DFT results

Li₄CaB₂O₆ (space group No. 58), ion: Li, by: vacancy, directions: 1
functional: a learned potential (on structures that it relaxed and DFT didn't)
Em(V_Li) along the lowest-barrier path (MLIP): 0.28 eV